Simulation summary

amorphous 1:2:1 indium-gallium-zinc oxide, Ga atom (bonded to 5 O; 3.50 Å from the defect) at an O vacancy with one H 3.9 Å away (charge -1; as H on metal; the missing O was bonded to 2 Ga and 1 Zn; the metals nearest to the vacant site are Ga at 1.3 Å, Ga at 2.1 Å, In at 2.1 Å, Ga at 3.3 Å and Ga at 3.4 Å) by LAK on r2SCAN geometries (remark: such values missed their lab check; a learned potential made the glass; metals trap two of the electrons, and in HSE06 such forms are almost never as stable as charge +1) => ⁷¹Ga C_Q 12.7 MHz